triclinic C₉H₉NO₅S (P1̄, triclinic) / r²SCAN+rVV10 / mean electron mass: 7.50 m_e
tetragonal Cu₂SbSe₄ (P4̄2m, tetragonal) / r²SCAN / states at Fermi level with spin-orbit coupling: 0.84 per eV per atom
tetragonal Ca₅AgIn₄ (P4/mmm, tetragonal) / r²SCAN / reflectance (450 nm): 54 % / reflectance (550 nm): 56 % / reflectance (633 nm): 66 % / reflectance (650 nm): 67 %
CoTa2Se6 (P-1) / r²SCAN+rVV10 / elastic constant (C24): 3.6 GPa / elastic constant (C25): 1.8 GPa / elastic constant (C26): 1.6 GPa / elastic constant (C34): 12.7 GPa / elastic constant (C35): -1.7 GPa / elastic constant (C36): -2.4 GPa
orthorhombic CsTcO₄ (Pnma, orthorhombic) / r²SCAN / energy of formation: -1.86 eV/atom
monoclinic NaCuPuTeSe₂ (P2₁/m, monoclinic) / r²SCAN+rVV10 / quadrupole coupling size (Cu): 12.0 MHz / highest NQR line (Cu): 6.16 MHz / field gradient Vzz (Te): 24.1 ×10²¹ V/m² / field gradient's asymmetry (Te): 0.97
tetragonal Rb₂FeCl₄ (I4/mmm, tetragonal) / r²SCAN+U+rVV10 / electron mass (in the ab plane): 2.4 m_e
GeSi (P-3m1) / HSE06 / calculated band gap: 0.73 eV; vs measured: Si0.5Ge0.5 (alloy, amorphous): optical gap 1.45 eV (film, hydrogenated a-Si,Ge:H, about 50 at.% Ge, glow discharge, Tauc plot)
L12 Pt₃Ga / r²SCAN / permittivity at 633 nm (ε1): 16 / permittivity at 633 nm (ε2): 46
tetragonal RbLiHgTe₂ (I4̄m2, tetragonal) / r²SCAN + SOC / valence split off energy: 0.75 eV / valence spin splitting: 0.00 meV / conduction spin splitting: 0.00 meV / conduction spin splitting coefficient α: 0.26 eV Å
orthorhombic CsLa₂AgS₄ (Cmcm, orthorhombic) / r²SCAN+rVV10 shifted to the HSE06 gap / calculated onset above band gap: 1.03 eV / onset of direct absorption at 10 per μm: 3.63 eV / direct absorption at 589 nm: 0.00 per μm / efficiency of an ideal solar cell 0.5 μm thick by direct absorption: 6.3 %
triclinic Li₆CuB₄O₁₀ (P1̄, triclinic) / r²SCAN+U / electrons per atom (filled shells, Cu 3d): 9.2 / band centre from the valence band top (filled shells, Cu 3d): -3.35 eV / electrons per atom (filled shells, B 2p): 1.1 / band centre from the valence band top (filled shells, B 2p): -5.04 eV / electrons per atom (filled shells, O 2p): 5.1 / band centre from the valence band top (filled shells, O 2p): -3.28 eV
Cu₂Cd Laves phase (P6₃/mmc, hexagonal) / r²SCAN / interband ε2 (3 eV): 7.7 / interband ε2 (5 eV): 4.4
tetragonal ScNi₂Pd (P4/mmm, tetragonal) / r²SCAN / colour CIELAB (L*): 82 / colour CIELAB (a*): -1 / colour CIELAB (b*): 1 / colour CIELAB (C*): 1
trigonal ZnGa₈Al₆ (P3̄, trigonal) / r²SCAN / permittivity at 633 nm (ε1): -37 / permittivity at 633 nm (ε2): 30
CaAu2Ge (Pnma) / r²SCAN / volume: 20.2 Å³/atom